{"formula": "formation of NiCl and CH3Cl from NiCl2 and CH3 via gas-phase abstraction", "xc": "ωB97X-D3(BJ)", "Hirshfeld atomic charge of nickel in product 1 [e]": 0.33, "new C–Cl bond length in the second product [Å]": 1.77, "Mayer bond order (MBO) of the newly formed C–Cl bond in the second product": 0.97, "C Hirshfeld charge (product 2) [e]": -0.08}
{"formula": "Ta", "sg": "Im-3m", "case": "1/2⟨111⟩ 71° mixed dislocation, slip vector 1/2⟨111⟩ on (110), line sense along ⟨111⟩, dipole configuration with 23 Å between the two cores", "xc": "r2SCAN on PBEsol geometries", "remark": "not checked against measurements", "total dislocation energy per unit length, core plus elastic [eV/Å]": 1.102}
{"formula": "Zn and Si co-doped wurtzite AlN (16.7% and 16.7% of cation sites, respectively)", "case": "(0001)-oriented film at -3% biaxial strain, single Al32Zn8Si8N48 special quasirandom structure", "xc": "r2SCAN+rVV10", "effective coordination number of Al": 3.9, "mean bond length at Al sites [Å]": 1.854, "effective coordination number of Zn": 3.9, "mean bond length at Zn sites [Å]": 1.975, "effective coordination number of Si": 3.9, "mean bond length at Si sites [Å]": 1.747}
{"formula": "InGaZnO4 quenched into the amorphous state at 270 K ps⁻¹", "case": "Zn atom (bonded to 4 O; 3.95 Å from the defect) at an O vacancy (charge 0; the missing O was bonded to 2 In and 2 Zn; nearest metals Zn at 1.7 Å, In at 1.9 Å, In at 2.1 Å, Zn at 2.6 Å and Zn at 3.2 Å)", "xc": "r2SCAN", "remark": "such values missed their lab check; a learned potential made the glass", "zinc-67 quadrupolar coupling C_Q [MHz]": 30.6, "EFG asymmetry parameter η": 0.46}
{"formula": "clean (0001) facet of α-Al2O3", "case": "reaction Al(acnac)2* + Hacnac(g) → Al(acnac)3* + H* (on O) (acnac = 4-iminopent-2-en-2-olate) at a top Al atom (originally bonded to 3 O), in-plane supercell area: 1.37 nm2", "xc": "r2SCAN+rVV10", "remark": "not checked against measurements; a state may be metastable; crowded by its periodic images", "reaction energy ΔE for taking up the ligand [eV]": -1.72}
{"formula": "lanthanum-doped wurtzite Zn0.67Mg0.33O (12.5% of the cation sites) with 6.25% compensating cation vacancies", "case": "stress-free, Zn23Mg16La6O48 SQS supercell, one configuration, monodomain", "xc": "LDA", "remark": "not checked against measurements", "piezoelectric constant e33 [C/m2]": 1.54, "piezoelectric constant e31 [C/m2]": -0.10, "piezoelectric constant e15 [C/m2]": -0.35, "e31,eff of a substrate-clamped thin film [C/m2]": -0.88}
{"formula": "short-circuited Pt(001)/PbTiO3(001)/Pt(001) capacitor with a tetragonal P4mm film", "case": "16 cation planes thick, ending in TiO2 below and PbO above, fcc Pt strained to fit the film, abrupt single-domain model", "xc": "LDA on r2SCAN+rVV10 geometries", "remark": "not checked against measurements; a band edge is near the Fermi level in r2SCAN+rVV10, so carriers may spill into the film", "up-minus-down polarization difference in n-type SBH, averaged over both electrodes [eV]": 0.29}
{"formula": "gas-phase dissociation RuMeCl3 → RuCl3 + CH3", "xc": "ωB97M-V//ωB97X-D3(BJ)", "remark": "not checked against measurements; a ground state's spin is unsure", "bond dissociation energy D_0 [eV]": 2.05}
{"formula": "IrAl", "sg": "Pm-3m", "case": "free-standing 1.06 nm thick (110) film, 5 atomic layers, with 7.9 F atoms/nm² adsorbed in an ordered layer on the top face, 300 K, current along [001]", "xc": "RPBE on rescaled r2SCAN geometries", "remark": "not checked against measurements", "ballistic electrical conductance per unit transverse length [G₀/nm]": 9.27, "area-specific ballistic conductance G_bal/A [×10¹⁵ S/m²]": 0.670, "(G_bal/A)/(G_bal/A)_bulk": 1.94, "σ/σ_bulk (same constant τ)": 1.75, "ballistic conductance relative to the clean film along the same crystal direction": 0.863}
{"formula": "WSi2", "sg": "I4/mmm", "case": "Ni on Si's site", "xc": "LAK + defect scattering theory", "remark": "not checked against measurements; only the initial slope, as a whole at.% may add far less; may not be converged with the cell's size; spin-orbit coupling would change it", "orientationally averaged specific residual resistivity (dilute limit) [μΩ cm per at.%]": 173}
{"formula": "quartz (SiO2)", "sg": "P3221", "case": "Na_i–N_O center, charge 0, atom: Si with 1 N at 1.63 Å and 3 O at 1.65 Å, 1.6 Å from the defect", "xc": "r2SCAN", "ground-state partial charge on silicon from Bader analysis [e]": 3.21, "shift in the QTAIM atomic charge of Si from its value in the defect-free crystal [e]": -0.05}
{"formula": "gas-phase reaction Ni(allyl)Cp + BH3 → NiHCp + BH2CH2CHCH2", "xc": "collision-limit rate theory on ωB97M-V//ωB97X-D3(BJ)", "remark": "not checked against measurements; no saddle was found, and the real rate may be far lower; needs a change of spin, so may be far slower", "common logarithm of an upper bound on the second-order rate constant in cm³/molecule/s (100 °C, triplet reaction path, infinite-pressure limit)": -16.4, "common logarithm of an upper bound on the second-order rate constant in cm³/molecule/s (200 °C, triplet reaction path, infinite-pressure limit)": -14.2, "common logarithm of an upper bound on the second-order rate constant in cm³/molecule/s (300 °C, triplet reaction path, infinite-pressure limit)": -12.7, "common logarithm of an upper bound on the second-order rate constant in cm³/molecule/s (400 °C, triplet reaction path, infinite-pressure limit)": -11.7}